First-principles data

* Ti at the [1-210](10-13) STGB in hcp Ru (tilt axis [1-210], boundary plane (10-13)), one solute atom per 0.67 nm²: DFT (r2SCAN) (remark: not checked against measurements; the host has moments that may be an artifact) free-surface segregation energy from a substitutional site in bulk Ru (negative if bound) (solute at its most stable site on either fracture surface) -0.58 eV